First-principles data

transition-state theory on ωB97M-V//r²SCAN+rVV10 predicts that H2 adsorbed on a-Ta2O5 surface (4.7 OH·nm⁻²) in the final state of MoCl5 → MoCl4* + Cl* (whose relaxed geometry includes transfer of one O from the surface to Mo) (A = 1.27 nm², P = 10 Pa) (remark: not checked against measurements; one patch of a glass that a learned potential made; the precursor's own reaction is doubtful; the reference surface relaxed to a lower form; the slab has a lower form) has a common logarithm of the fraction of sites occupied by the intact molecule at equilibrium at 250 °C, disregarding reactions of -7.2.
DFT (r2SCAN) predicts that F_O in amorphous In-Ga-Zn-O (In:Ga:Zn = 3:2:1) (charge +1, as a fluoride ion, with F bonded to In at 2.19 Å, Ga at 2.25 Å, In at 2.35 Å, In at 2.45 Å) (remark: a learned potential made the glass) has a wavenumber of the highest harmonic normal mode of the defect in a frozen host of 333 cm-1 and a Bader effective charge of that F of -0.81 e.
B3LYP-D4/C-PCM predicts that the second transition state in the aqueous cleavage of the Si-O bond of Si(C2H5)(OH)2-OSiH3 (a cluster model of a low-k film or a silane's monolayer) by water (3 further explicit waters, in pure water, associative path; at this point: Si-O breaks and H transfer) has an internuclear distance of the scissile Si–O bond to the leaving group of 1.933 Å and a magnitude of the unstable-mode frequency of 501 cm-1.
harmonic transition-state theory on r²SCAN+rVV10//rev-vdW-DF2 predicts that surface decomposition of MoF4* to MoF3* + F* on the Si termination of Mo3Si(110) (remark: the same calculation in rev-vdW-DF2 missed its lab check on barriers; a bond is so stretched that an adsorbate may be little more than its pieces) has a lg(k_fwd/s⁻¹) at 200 °C of 11.1, a lg(k_fwd/s⁻¹) at 300 °C of 11.3 and a lg(k_fwd/s⁻¹) at 400 °C of 11.5.
DFT (r2SCAN) predicts that the N–N complex (N_O–N_O) in ZnO (lowest-energy configuration for each charge state) (remark: the pair may not be bound; its two charges lie on unlike sites or axes; one charge would lose its carrier to a band; not checked against measurements) has a (2-/-) CTL above the VBM of 1.55 eV, a dε(-1/-2)/dP, referenced to the VBM of 8 meV/GPa and a pressure dependence of the (-1/-2) level depth below EC, d(EC − ET)/dP of 2 meV/GPa.
optB88-vdW//rev-vdW-DF2 gives the reaction Rh(C2H4)2(Cp)* → Rh(C2H4)2* + (Cp)* on Si-terminated MnP-type RhSi(011) (axes b < a < c) (remark: this method puts whole depositions too far uphill) an energy change of the surface reaction, each species adsorbed on its own of -1.65 eV.
HSE06-D3(BJ)//r²SCAN+rVV10 predicts that the ligand transfer F* + HCl → Cl* + HF, which hands Cl to a top Al atom (originally bonded to 4 F and 2 O) on amorphous AlOF (cell area 1.39 nm²) (remark: r2SCAN+rVV10 missed its lab check on barriers; a higher saddle may lie on the way; one site of one small amorphous model; the barrier may be largely the molecule's release from another site; the saddle may be that of another motion; the starting site has a lower form) has a forward activation barrier starting from the adsorbed reactant of 0.85 eV, a transition state energy with respect to the separated reactants of 0.21 eV, an energy barrier of the back reaction from an intermediate of 0.65 eV and an overall barrier including desorption (largest rise from any state to a later one) of 0.85 eV.
r²SCAN+rVV10 gives one H2 molecule in amorphous SiOₓ with x = 1.5 (modelled as Si44O66) (at one cell's lowest site, centred 2.98 Å from the nearest atom of the undisturbed glass, closest contact H to O 2.61 Å, at rest) (remark: the glass is a bond-switching model) a net charge of the molecule from Bader analysis of 0.00 e, a molecular bond distance d_mol of 0.747 Å, a max. glass-atom displacement of 0.02 Å and a glass strain energy of 0.00 eV.
RPBE ΔSCF on r²SCAN+rVV10 geometries gives an F atom (bonded to Mo, and to Mo of the surface) of intact adsorbed MoF6 on Mo(110) with half a monolayer of O adsorbed at three-fold hollows in a (2×1) pattern (coverage 0.89 × 10¹⁴ cm⁻²) (remark: its lab check passed, but had no case like this; partly dissociated, with a bond stretched by over 18%; at best metastable, as a reacted form is lower; a bond of the surface opens) a F 1s BE (vs. EF, one-point calibration to experiment) of 684.54 eV.
ωB97M-V/SMD//B3LYP-D4 predicts that the third transition state in the aqueous cleavage of the Si-O bond of SiF2-O in the ring SiF2O(SiH2O)4 (a cluster model of SiO2) by F⁻ (3 further explicit waters, etchant at 1 mol/L, associative path; at this point: 3 H transfers) has a Wiberg bond index (WBI) for the Si-O bond to the departing group of 0.47, a partial charge on the central Si from IAO population analysis of 1.92 e and an IAO-derived partial atomic charge on the O being displaced of -0.97 e.
HSE06 on r²SCAN geometries predicts that an O atom (bonded to 1 In, 1 Ga and 2 Zn at 1.88 to 2.18 Å) in amorphous In-Ga-Zn-O (In:Ga:Zn = 4:2:3) (quenched, defect-free, sample ID 5) (remark: such values missed their lab check; a learned potential made the glass) has a C_Q(¹⁷O) of -2.90 MHz.
B2GP-PLYP-D3(BJ)//ωB97X-D3(BJ) predicts that the gas-phase dissociative ionization e⁻ + AgCl → Ag + Cl⁺ + 2 e⁻ (remark: not checked against measurements) has a thermochemical threshold at 0 K of 15.97 eV.